First-principles data

| compound | case | theory | remark | ¹⁷O quadrupolar coupling constant C_Q [MHz] |
|---|---|---|---|---|
| amorphous InGaZnO4 of low density (4.75 g/cm³) | O atom (bonded to 2 Ga and 1 Zn at 1.81 to 1.97 Å), defect-free, quenched sample 7 | HSE06 on r2SCAN geometries | such values missed their lab check; a learned potential made the glass | 4.91 |